Calculated properties

## GaAlAsP (R3m)
HSE results
theoretical VBM–CBM gap: 2.07 eV

## magnesium dititanate (MgTi2O5) (Cc)
r²SCAN results
magnetization M: 0.00 μ_B/atom

## Sr5Zr2Ti2NbN10 (P4), wavelength: 1550, thickness: 10
r2SCAN+rVV10 results
polarization contrast in reflectance at 1550 nm: 49 points

## (210)-oriented Ru2ZrGe surface (Fm-3m)
r2SCAN+rVV10 results
surface energy: 2.75 J m⁻²

## beta″-MgAl3
G₀W₀@r2SCAN results
τe at 2 eV (G₀W₀): 10.7 fs
inelastic mean free path of electrons at 2 eV from one-shot GW: 16.3 nm
inelastic mean free path of electrons at 5 eV from one-shot GW: 3.7 nm
G0W0 hole lifetime at 2 eV: 9.0 fs
hole IMFP at 2 eV (G0W0): 10.8 nm

## ordered InAs0.25P0.75 (P-43m)
r2SCAN+rVV10 results
theoretical density: 4.98 g cm⁻³
decomposition energy (negative if stable): 4 meV/atom
energy of cohesion: 3.38 eV per atom

## ErCoGa (Pnma)
r²SCAN results
hyperbolic bandwidth: 0.00 eV
CIELAB chroma C*ab: 2
L* value: 76
a* (redness/greenness): -1
CIE b*: 2
minimum plasma frequency over polarization directions: 1.90 eV

## CuTeSe (P3m1)
r2SCAN, from the Fermi surface results
mean free-carrier plasma frequency ωpl: 7.26 eV

## Pb2LaCu3O7 (Pmmm), gap: HSE06
an index that was given by hand results
remark: with an index that was given by hand
two-pitch best-focus delta of the mask: 13.0 nm
thickness giving an optical density (OD) of 3 at a wavelength of 193 nm: 71 nm
dense-line contrast of the mask: 99.6 %
index of refraction of the film at 193 nm: 2.96
film k at 193 nm: 1.43

## Cs2Lu4Ga4Hf4O21 (P3)
r2SCANh results
theoretical Eg (direct): 4.75 eV
theoretical density: 6.74 g cm⁻³
decomposition energy (negative if stable): 120 meV/atom

## CsBiS2 (C2/c)
HSE results
theoretical Eg (direct): 2.76 eV
theoretical Eg^SOC: 2.28 eV
experiment: CsBiS2 (β, CsSbS2 type, P21/c): band gap 1.43 eV

## Ta2OsIrSnSb (R3m)
r2SCAN+rVV10 results
theoretical density: 13.87 g cm⁻³
energy of cohesion: 6.99 eV per atom

## Mg2AgB3 (Cmcm)
r²SCAN results
Drude plasma frequency calculated with r2SCAN: 5.45 eV
r2SCAN resistivity of a square wire of width 8 nm at 300 K: 19.9 micro-ohm cm
electrical resistivity due to phonon scattering at 77 K, calculated with Ziman's formula and the r2SCAN functional: 0.78 micro-ohm cm
r2SCAN Drude scattering time τ at 300 K: 16.8 fs
relative temperature coefficient of the electron-phonon resistivity, d(ln ρ)/dT, at 300 K: 0.512 % per K
resistivity ratio of the least conductive to the most conductive direction at the r2SCAN level: 2.11

## ordered Ga0.5Al1.5S3 (Pc)
r²SCAN results
compression modulus: 37 GPa

## SrCu2O4 (Ibam), temperature: 300
r2SCAN+U results
κph ∥ c (300 K, BTE, r2SCAN with Hubbard U): 5.01 W/m-K

## (011)-oriented Ba3Al6Si2O16 surface (P1)
r²SCAN results
surface energy: 1.23 J m⁻²

## KAg2SbS4 (I222)
r²SCAN results
magnetization M: 0.00 μ_B/atom

## CaSn4Se5 (I4/m), temperature: 300
Boltzmann equation in r2SCAN+rVV10 results
average relative linewidth ⟨Γ/ω⟩ at 300 K from the r2SCAN phonon Boltzmann equation: 11.28 %

## iseite (Mn2Mo3O8)
r2SCANh results
magnetization M: 0.00 μ_B/atom

## Pt2VO6 (C2/m)
r2SCAN+U results
theoretical density: 9.08 g cm⁻³
decomposition energy (negative if stable): 31 meV/atom

## W3Al (Fm-3m)
r²SCAN results
magnetization M: 0.00 μ_B/atom

## nickel carbide (Ni3C) (R-3c)
r2SCAN with the coupling to phonons results
linear specific heat coefficient γel (r2SCAN, incl. any SOC correction): 8.73 mJ/(mol K²)

## Nb5V2Si (I4/mcm)
r²SCAN results
magnetization M: 0.00 μ_B/atom

## (103)-oriented Ho2Al surface (Pnma)
r²SCAN results
WF: 3.23 eV